Computed values

Formula  Symmetry  Method  Density of states at the Fermi energy [per eV per atom]
monoclinic CaO6PaRa2  No. 12  r²SCAN  0.57
hexagonal Ag3Mg6Sr2  No. 189  r²SCAN  0.55
orthorhombic AlSrZn  No. 62  r²SCAN  0.59
BaZnAl2  R-3m  r²SCAN  0.58
orthorhombic B3C2La2  No. 65  r²SCAN  0.35
Mo6Fe3PtN2  P21  r²SCAN  0.54
orthorhombic AgAu14Pt  No. 38  r²SCAN  0.36
La2Pd3Zn4In  P-4m2  r²SCAN  0.58